Simulation summary

compound	case	method	remark	result
MoP(10-10)/Ba2HfS4(001) interface	-	r2SCAN+rVV10 with HSE06 band edges	this method failed a lab check: a barrier's change between two metals on one substrate	barrier height Φ_Bn -0.32 eV; barrier height Φ_Bp 1.95 eV
LaMg2(111)/LaSeF(10-12) junction	-	r2SCAN+rVV10	this method failed a lab check: work of separation	separation work 1.23 J m⁻²
Cr(110)–Zr-terminated Zr2SnC(0001) (211 MAX type) interface	-	r2SCAN+rVV10	-	ideal work of separation (W_sep) 4.27 J m⁻²; work of adhesion W_ad (at most 2γ_metal) 4.27 J m⁻²; wetting angle 69 deg; interfacial spacing d 2.57 angstrom
GaTe monolayer/Pt(110) interface	-	r2SCAN+rVV10	-	work per unit area to rigidly separate the interface 1.454 J m⁻²; height of the monolayer above the substrate surface 2.311 angstrom; contact work function 5.288 eV; ΔE_vac on adding the sheet -0.890 eV
Zn0.1875Cd0.8125S/Al0.4375Ga0.5625P0.875Sb0.125 heterojunction on Ge(110)	-	HSE06 + spin-orbit coupling	this method failed a lab check: barrier for electrons	conduction band lineup (second layer measured from the first layer) 0.668 eV
PtSi(011)/BaWO4(101) interface	-	r2SCAN+rVV10 with HSE06 band edges	this method failed a lab check: a barrier's change between two metals on one substrate	barrier height Φ_Bn 1.16 eV; barrier height Φ_Bp 5.05 eV
AlF3(10-14)/Ir(110) junction	-	r2SCAN+rVV10	an idealized interface; this method failed its lab check	ion-clamped inverse interfacial capacitance C_i⁻¹ -0.8 m²/F; ΔEOT (frozen ions) -0.3 angstrom
Ta0.7Y0.3O2.2–Ge interface	-	r2SCAN meta-GGA	a learned potential made the glass; this method failed its lab check	insulator density 6.645 g cm⁻³; optical permittivity of the dielectric 3.810
indium replacing silicon at the interface between Ti5Si3(10-11) and Si(001)	1.69×10¹⁴ per cm²	HSE06 hybrid DFT	another sort of site lies lower; an idealized interface; the same calculation in r2SCAN failed its lab check	electron SBH 0.60 eV; p-type Schottky barrier height 0.55 eV
SrMg2As2(10-11) on GeS(100)	-	r2SCAN+rVV10 with HSE06 band edges	-	valence band lineup (film measured from the substrate) 0.47 eV; conduction band lineup (film measured from the substrate) 0.64 eV
Cmcm LaRh(010) on Cmce Ba5Sb4(100)	-	r2SCAN+rVV10	this method failed a lab check: work of separation	separation work 1.09 J m⁻²
ZrRu(111)/CoAsS(010) junction	-	r2SCAN+rVV10	this method failed a lab check: work of separation	separation work 2.79 J m⁻²